{"formula": "Au3 Ga1 Sr2", "sg": "Pmm2", "xc": "HSE12s+SOC", "density of states within about 0.4 eV of the Fermi level [states/eV per atom]": 0.461}
{"formula": "CdPtAgAu5", "sg": "Immm", "xc": "TM", "density of states within about 0.4 eV of the Fermi level [states/eV per atom]": 0.319}
{"formula": "Al2 Co2 La1 Pt1", "sg": "Cccm", "xc": "hybrid DFT (HSE06)", "density of states within about 0.4 eV of the Fermi level [states/eV per atom]": 0.400, "shear modulus (Hill average) [GPa]": 79.60, "Young's modulus (Hill average) [GPa]": 200.4, "highest zone-centre vibration of the computed cell [cm⁻¹]": 408.3, "Poisson's ratio (Hill average)": 0.259, "longitudinal speed of sound in a polycrystal [km/s]": 5.313}
{"formula": "Mo2 S8 Ta1 W1", "sg": "P3m1", "xc": "MVS", "density of states within about 0.4 eV of the Fermi level [states/eV per atom]": 0.173}
{"formula": "Al8 Ni1 Pt3", "sg": "Pm3̄m", "xc": "optB88-vdW", "density of states within about 0.4 eV of the Fermi level [states/eV per atom]": 0.413}
{"formula": "ZrTaSi2O7", "sg": "C2", "xc": "hybrid DFT (HSE06)", "remark": "doubtful: a missing or small moment may come from starting with too little spin, or none", "density of states within about 0.4 eV of the Fermi level [states/eV per atom]": 0.243}
{"formula": "ordered Pt₂Pd₂Mg₀.₅Cd₀.₅", "sg": "C2/m", "xc": "optPBE-vdW", "density of states within about 0.4 eV of the Fermi level [states/eV per atom]": 1.073}
{"formula": "C3 Ge1 Si3 Sn5", "sg": "P31m", "xc": "PBEsol+D3", "density of states within about 0.4 eV of the Fermi level [states/eV per atom]": 0.237}
{"formula": "Ca1 In1 La2 O1", "sg": "P4/mmm", "xc": "r2SCAN+D3(BJ)-ATM", "density of states within about 0.4 eV of the Fermi level [states/eV per atom]": 0.531}
{"formula": "ordered Mg₀.₂₅Zn₀.₇₅ZrRh", "sg": "I4mm", "case": "-0.8% strain applied along the [001] axis", "xc": "optB86b-vdW", "density of states within about 0.4 eV of the Fermi level [states/eV per atom]": 0.633}
{"formula": "Ir1 Mn1", "sg": "Pmma", "xc": "optB88-vdW", "density of states within about 0.4 eV of the Fermi level [states/eV per atom]": 0.794, "largest spin moment on one atom [μB]": 1.658}
{"formula": "Ge1 Mg2 Rh2", "sg": "C2/m", "xc": "hybrid DFT (HSE06)", "density of states within about 0.4 eV of the Fermi level [states/eV per atom]": 0.332}